First-principles data

orthorhombic AsFe4P3Ra2 (Amm2) by GGA-PBEsol -> enthalpy of formation -0.76 eV per atom
MgCdTe2 (Pmc21) by r2SCAN+D4 -> mean atomic volume 34.1 Å^3/atom